| Compound | Symmetry | System | Functional | Remark | Result |
|---|---|---|---|---|---|
| TaV2Ru | F-43m | (110) facet, thickness t = 8.6 Å | r2SCAN+SOC | - | work function 4.66 eV |
| MoRhPt | I4mm | (110) facet, thickness t = 5.8 Å | PBEsol | - | work function 5.02 eV |
| MgSc2Se | R-3m | - | vdW-DF2 | doubtful: it includes the strain energy of another functional's geometry | formation energy -0.67 eV/atom |
| Sc4InAl | - | (11-20) thin film, ~7 Å thick, outermost Al replaced by Cd | r2SCAN | - | work function 3.89 eV |
| Ag2InGaSe2Te2 | C2 | (100) surface, 15.6 Å film | r2SCAN+D4 | - | ionization potential 5.51 eV |
| Sc3In2Al3N8 | P3m1 | Lu substituting for Sc (site 2 of 3), 16.7% Lu | HSE06 | - | calculated widest gap near the Fermi level 2.266 eV; calculated gap between filled and empty levels 2.266 eV |
| HfZrSe4 | P2/m | - | r2SCAN+D3(BJ) | - | bulk modulus 34 GPa |
| La2Pd4Ge3Si | P-4m2 | neutral La vacancy, 30-atom cell | r2SCAN | - | density of states within about 0.4 eV of the Fermi level 0.491 states/eV per atom |
| MgHf2In3 | P4/mmm | mercury dopant on an indium site (HgIn) (next to 4 Hf, 4 In and 4 Mg), 8.33% Hg doping | r2SCAN | - | mean distance from the doped site to its 12 nearest neighbours 3.116 Å; change in volume per atom -0.558 % |
| Ti3TaC2 | P63/mmc | fluorine dopant on a carbon site (FC), 1/16 substitution | PBEsol | - | density of states within about 0.4 eV of the Fermi level 0.630 states/eV per atom |
| TiRh5 | Cmmm | - | r2SCAN | - | lattice constant a 3.803 Å; lattice constant b 11.50 Å; lattice constant c 3.813 Å; density 11.20 g/cm³; mean distance to the nearest neighbour 2.682 Å; shortest distance between two atoms 2.678 Å |
| Zr2Pt2AlBi | Fdd2 | silver dopant on a platinum site (AgPt), 1/8 substitution | r2SCAN+rVV10 | - | calculated widest gap near the Fermi level 0.965 eV; calculated gap between filled and empty levels 0.000 eV |
| Heusler ZrNi2Ga | - | - | r2SCAN | - | density of states within about 0.4 eV of the Fermi level 0.694 states/eV per atom |
| InGa7P5As3 | Cm | neutral arsenic vacancy (VAs) (site 1 of 3), 32-atom cell, chemical potentials of the pure elements | MS-B86bl | doubtful: it includes the strain energy of another functional's geometry | formation energy 3.10 eV |
| La3SbO7 | Cmcm | neutral La vacancy (7-fold site), 44-atom cell | HSE06 | - | calculated widest gap near the Fermi level 2.425 eV; calculated gap between filled and empty levels 1.758 eV; net spin moment of the cell 3 μB; largest spin moment on one atom 0.894 μB |
| Ti2GaN MAX phase | - | tungsten dopant on a titanium site (WTi), 1/16 substitution | vdW-DF-cx | doubtful: it includes the strain energy of another functional's geometry | substitution energy 2.24 eV |